First-principles data

At the r2SCAN level, a F-on-O substitution paired with a Mg-on-Si substitution in α-quartz silica (charge -1, atom: O with 1 Si at 1.56 Å and 1 Mg at 1.86 Å, 1.9 Å from the defect) shows an O Bader charge q (ground state) of -1.58 e and a Δq_Bader(O) relative to the pristine bulk of 0.04 e. According to r2SCAN, a Na-on-Al substitution in sapphire (alumina) (charge state -2) has a ⟨q_Bader⟩ over 3 O atoms at 2.0 Å from the defect centre of -1.65 e, a ⟨q_Bader⟩ over 3 O atoms at 2.2 Å from the defect centre of -1.66 e, an atoms-in-molecules (AIM) charge of one aluminum atom 2.7 Å from the defect's center of 2.52 e, a ⟨q_Bader⟩ over 3 Al atoms at 2.8 Å from the defect centre of 2.52 e, a ⟨q_Bader⟩ over 3 Al atoms at 3.1 Å from the defect centre of 2.52 e and a ⟨q_Bader⟩ over 2 O atoms at 3.2 Å from the defect centre of -1.69 e. At the r2SCAN on r2SCAN+rVV10 geometries level, an O atom (bonded to H and O; donating an H bond to O) of intact adsorbed H2O2 on monoclinic HfO₂(-111) hydroxylated to 2.3 bridged and 2.3 terminal OH groups/nm² (at a coverage of 0.76/nm²) shows a ground-state QTAIM charge of O of -0.63 e.